With r2SCAN+rVV10, we obtain for BiWSbO6 [C2, no. 5] a conduction-band effective mass of 1.48 m0.
With G0W0 from r2SCAN, we obtain for bromellite (beryllium oxide) (start: r²SCAN) a lowest direct Eg^QP (G0W0 from r2SCAN) of 11.18 eV and a difference between the direct and fundamental band gaps (G0W0 from r2SCAN) of 0.00 eV. Experiment gives BeO (P63mc) a band gap of 10.6 eV.
With HSE06, we obtain for SnSO4 (stannous sulfate) [Pnma, no. 62] a calculated smallest direct band-gap energy Eg,dir of 5.42 eV and a calculated band gap with SOC of 5.23 eV.
With r2SCAN+rVV10, we obtain for Sc3InS [Pnma, no. 62] a density of 4.44 g/cm³, an energy relative to the most stable decomposition products of 8 meV/atom, an energy of cohesion of 4.83 eV/atom and a density of states at the Fermi level of 0.63 per eV per atom.
Calculations on the (20-1) face of Er2PdGa3 [Cm, no. 8] with r2SCAN (remark: on the first side of (20−1), next to Er, Ga and Pd) yield a ΔE‡_diss(N2*, r²SCAN) of 0.78 eV, a r2SCAN E_act for surface dissociation of N2 (gas-phase initial state) of 0.17 eV, a dissociative chemisorption energy of N2 with fragments on neighbouring sites at the r²SCAN level of -1.75 eV and a r2SCAN transition-state energy for N2 dissociation of 0.17 eV.
Calculations on the (13-1) face of Mg15HgCd8Te8Se16 [P1, no. 1] with r2SCAN yield a specific surface energy of 0.37 J/m².
With r2SCAN, we obtain for the (331) face of Heusler Co2HfGa a work function Φ of 3.88 eV.
With an optimally tuned hybrid (PBE-based), we obtain for thortveitite-type magnesium pyroarsenate a tuned short-range Hartree–Fock exchange fraction of 32.1 % and a second central moment of the Wannier function used in the tuning procedure of 0.84 Å².
With RPBE, we obtain for the (100) surface of ScZr3BN3 [Pm-3m] a DFT (RPBE) adsorption energy for H* of -0.262 eV.
Calculations on Cr2F5 (chromium(II,III) fluoride) [C2/c, no. 15] with r2SCAN+rVV10 yield a shear modulus of 34 GPa and a Young's modulus of 85 GPa.
With HSE06+D3, we obtain for Pb7ZnTi12O32 [Cm, no. 8] a formation energy of -2.55 eV/atom.
Calculations on the (100) face of orthorhombic scandium tungstate with r2SCAN yield a specific surface energy of 0.40 J/m².